Crystal	Symmetry	Theory	ΔH$_f$ [eV per atom]	experiment
Cs$_2$ThO$_3$	P6$_3$/mcm	r²SCAN	-2.58	-
K$_2$GeF$_6$	P-3m1	r2SCAN+rVV10	-3.05	formation enthalpy -2603 kJ/mol (298 K)
half-Heusler MgNiSb	-	r2SCAN+rVV10	-0.43	-
La9Sn3C2	P-3m1	PBEsol	-0.51	-